First-principles data

CsCl-type CrFe by PET-OMat-S (machine-learned potential) => mixing energy relative to Cr and Fe in the Im3̄m structure 158.4 meV per atom
Cr₃Fe (Fm3̄m) by PET-OMat-S (machine-learned potential) (remark: not the ground state) => mixing energy relative to Cr and Fe in the Im3̄m structure 116.2 meV per atom
CrFe₃ (Fm3̄m) by MEAM (force field) => mixing energy relative to Cr and Fe in the Im3̄m structure 80.90 meV per atom